{"compound": "Hf0.5Zr0.5O2 with the monoclinic P21/c structure, Al acceptors on 12.5% of the cation sublattice, O-site vacancies (3.12%) providing charge compensation", "system": "in-plane lattice fixed to the polar phase's (111) plane at 0% biaxial strain, most stable orientation of this phase, one Hf14Zr14Al4O62 special quasirandom structure", "method": "HSE06 on r²SCAN+rVV10 geometries", "remark": "not checked against measurements; the monoclinic phase is strongly distorted", "calculated band gap (counting any defect levels) [eV]": 5.20}
{"compound": "monoclinic (P21/c) Hf0.5Zr0.5O2 with Ce on 6.25% of the cation sites", "system": "clamped to the polar phase's (001) plane at -3% biaxial strain, in its own lowest orientation, one quasi-random Hf15Zr15Ce2O64 cell", "method": "DFT (r2SCAN)", "remark": "not checked against measurements", "calculated band gap (counting any defect levels) [eV]": 2.63}
{"compound": "antipolar Pbca-HfO2 with 25% Zr on the cation sublattice and sequential dopant filling of adjacent (010) cation planes (indexed in the polar cell)", "system": "variable-cell relaxation to zero stress, Hf24Zr8O64 supercell", "method": "HSE06 on r²SCAN+rVV10 geometries", "calculated band gap (counting any defect levels) [eV]": 5.84}
{"compound": "rutile cell of 16 TiO2 formula units with 2 Ti replaced with Al and 1 O atom removed", "system": "one SQS supercell relaxed to zero stress, Cm symmetry", "method": "DD-PBE0 on r²SCAN+rVV10 geometries", "remark": "not checked against measurements", "calculated band gap [eV]": 3.29}
{"compound": "polar orthorhombic (Pca21) HfO2 with W on 12.5% of the cation sites and compensating vacancies on 6.25% of the cation sites", "system": "stress-free, one quasi-random Hf26W4O64 cell, uniform polarization reversal with the polar and spacer layers swapping roles", "method": "HSE06 on r²SCAN+rVV10 geometries", "calculated band gap (at the transition state) [eV]": 4.28}
{"compound": "tetragonal (P42/nmc) HfO2:Ta,N with Ta at a cation-site fraction of 3.12% and N at an anion-site fraction of 1.56%", "system": "zero external stress, random alloy modelled by one Hf31TaO63N SQS", "method": "HSE06 on r²SCAN+rVV10 geometries", "remark": "not checked against measurements; the tetragonal cell is distorted, and is tetragonal only on average", "calculated band gap (counting any defect levels) [eV]": 5.49}
{"compound": "Gd-doped polar orthorhombic ZrO2 (Pca2₁) with Gd on 6.25% of cation sites and charge-compensating vacancies on 1.56% of O sites", "system": "(001) film under +3% biaxial strain, one quasirandom Zr30Gd2O63 supercell, lowest of the unconstrained polarization-reversal paths found, 32 f.u. reversed", "method": "HSE06 on r²SCAN+rVV10 geometries", "remark": "4f levels left out", "calculated band gap (at the transition state) [eV]": 5.19}
{"compound": "stack of α-In2Se3 (fourfold side down), α-In2Se3 (fourfold side down) and α-In2Se3 (fourfold side up) (bottom to top) in AbBcA BaAcB AcBbA stacking", "system": "stacking written from the bottom layer up, anion sites capitalized", "method": "r²SCAN+rVV10", "remark": "not checked against measurements; rough, as the gap is nearly or fully closed", "calculated band gap [eV]": 0.07}
{"compound": "wurtzite Al0.67Sc0.33N with 16.7% Lu on the cation sublattice", "system": "fully relaxed, one Al24Sc16Lu8N48 SQS, uniform switching through the layered hexagonal (P6_3/mmc) structure", "method": "HSE06 on r²SCAN+rVV10 geometries", "calculated band gap (at the transition state) [eV]": 2.17}
{"compound": "Hf0.5Zr0.5O2 with the monoclinic P21/c structure, La acceptors on 6.25% of the cation sublattice, O-site vacancies (1.56%) providing charge compensation", "system": "in-plane lattice fixed to the polar phase's (111) plane at -3% biaxial strain, most stable orientation of this phase, one Hf15Zr15La2O63 special quasirandom structure", "method": "HSE06 on r²SCAN+rVV10 geometries", "remark": "not checked against measurements", "calculated band gap (counting any defect levels) [eV]": 5.16}
{"compound": "AlN in the flat-layer P6_3/mmc-type hexagonal structure (planarity imposed), 16.7% of cation sites occupied by Lu", "system": "film constrained in plane to the (0001) net of the wurtzite phase, equibiaxial strain -3%, alloy modeled by one Al40Lu8N48 SQS", "method": "HSE06 on r²SCAN+rVV10 geometries", "remark": "this method missed its lab check", "calculated band gap (counting any defect levels) [eV]": 3.96}
{"compound": "polar orthorhombic (Pca21) Hf0.5Zr0.5O2 with Si on 6.25% of the cation sites", "system": "biaxially strained (0%) (111) film, single Hf15Zr15Si2O64 SQS, coherent polarization reversal through the tetragonal structure", "method": "HSE06 on r²SCAN+rVV10 geometries", "remark": "the tetragonal structure is distorted", "calculated band gap (at the transition state) [eV]": 5.73}
{"compound": "wurtzite Al0.75Sc0.25N with Zn on 4.17% of the cation sites and Zr on 4.17% of the cation sites", "system": "stress-free, one quasi-random Al32Sc12Zr2Zn2N48 cell", "method": "hybrid DFT (HSE06)", "remark": "this method missed its lab check", "calculated band gap (counting any defect levels) [eV]": 3.99}
{"compound": "antipolar orthorhombic (Pbca) HfO2 with Gd on 3.12% of the cation sites and F on 1.56% of the anion sites", "system": "stress-free, one quasi-random Hf31GdO63F cell", "method": "r²SCAN+rVV10", "remark": "not checked against measurements; 4f levels left out", "calculated band gap (counting any defect levels) [eV]": 4.86}
{"compound": "t-phase ZrO2 (P42/nmc) with 6.25% Ga (cation-site basis) and 1.56% compensating O vacancies (O-site basis)", "system": "in-plane lattice fixed to the polar phase's (111) plane at +1% biaxial strain, most stable orientation of this phase, one Zr30Ga2O63 special quasirandom structure", "method": "DFT-PBEsol", "remark": "not checked against measurements", "calculated band gap (counting any defect levels) [eV]": 3.96}
{"compound": "B-doped polar orthorhombic Hf0.5Zr0.5O2 (Pca2₁) with B on 12.5% of cation sites and charge-compensating vacancies on 3.12% of O sites", "system": "0 GPa, one Hf14Zr14B4O62 quasirandom supercell, spatially uniform +P to −P switching, cross-plane oxygen motion through Pbcm", "method": "HSE06 on r²SCAN+rVV10 geometries", "calculated band gap (at the transition state) [eV]": 4.95}
{"compound": "parallel-stacked bilayer WSe2 in AbA BcB registry", "system": "strain: -1% biaxial, stacking order: bottom → top, anions: uppercase", "method": "rev-vdW-DF2 with spin-orbit coupling", "remark": "not checked against measurements", "calculated band gap [eV]": 1.03}
{"compound": "SrHfO3 (perovskite, 8 f.u.) with 1 Ga-for-Hf and 1 Ta-for-Hf substitutions", "system": "lowest in energy of the arrangements tried, relaxed to σij = 0, P-1 space group", "method": "DD-PBE0 on r²SCAN+rVV10 geometries", "remark": "not checked against measurements", "calculated band gap [eV]": 5.57}
{"compound": "an antiparallel bilayer of PtSe2 on HfS2 in AbC AcB stacking", "system": "sites lettered from the bottom, anions in capitals, strained to a common lattice", "method": "rev-vdW-DF2 with spin-orbit coupling", "remark": "not checked against measurements", "calculated band gap [eV]": 0.25}
{"compound": "anatase TiO2 with 1 Si for Ti in 8 formula units", "system": "(001) film at 0% biaxial strain, space group P-42m", "method": "DFT-PBEsol", "remark": "not checked against measurements", "calculated band gap [eV]": 1.81}
{"compound": "cation-codoped polar orthorhombic HfO2 containing La (6.25% of cation sites) and W (3.12% of cation sites)", "system": "no applied stress, Hf29La2WO64 quasirandom supercell (one configuration), homogeneous reversal via polar-spacer layer interchange", "method": "HSE06 on r²SCAN+rVV10 geometries", "remark": "another path to the same state is lower", "calculated band gap (at the transition state) [eV]": 4.43}
{"compound": "rutile cell of 8 TiO2 formula units with 2 Ti replaced with Al and 1 O atom removed", "system": "lowest arrangement found, (101) film strained 50% of the way to the lattice of IrO2, space group P1", "method": "HSE06 on r²SCAN+rVV10 geometries", "remark": "not checked against measurements", "calculated band gap [eV]": 3.80}
{"compound": "monoclinic (P21/c) ZrO2 with Al on 6.25% of the cation sites and compensating vacancies on 1.56% of the O sites", "system": "stress-free, one quasi-random Zr30Al2O63 cell", "method": "r²SCAN+rVV10", "remark": "not checked against measurements", "calculated band gap (counting any defect levels) [eV]": 4.12}
{"compound": "monoclinic (P21/c) ZrO2 with Ba on 6.25% of the cation sites and compensating vacancies on 3.12% of the O sites", "system": "clamped to the polar phase's (111) plane at +2% biaxial strain, in its own lowest orientation, one quasi-random Zr30Ba2O62 cell", "method": "HSE06 on r²SCAN+rVV10 geometries", "remark": "not checked against measurements", "calculated band gap (counting any defect levels) [eV]": 5.32}